First-principles data

Task: estimate the DFT-HSE06 result for a complex of B at the Al position and Y at the Al position in wurtzite aluminum nitride (P6_3mc, hexagonal) (charge -1, spin 1/2, about Cs symmetry, nucleus: Al with 4 N at 1.89 to 1.92 Å, 3.13 Å from the atom with the most spin, mean of 2 alike) (remark: the isotropic part lacks core polarization).
Answer: isotropic ²⁷Al HFCC 36.2 MHz and axial part b of the aluminum-27 hyperfine interaction (A∥ = A_iso + 2b) 1.95 MHz

Task: estimate the r²SCAN on HSE06 geometries result for Se at the O position in corundum (alumina) (charge +1, spin 1/2, about C2 symmetry, nucleus: Al with 5 O at 1.76 to 2.12 Å and 1 Se at 2.33 Å, 2.33 Å from the atom with the most spin, mean of 2 alike) (remark: this charge is never the stable one; the isotropic part lacks core polarization).
Answer: isotropic ²⁷Al HFCC 10.1 MHz and axial part b of the aluminum-27 hyperfine interaction (A∥ = A_iso + 2b) 3.30 MHz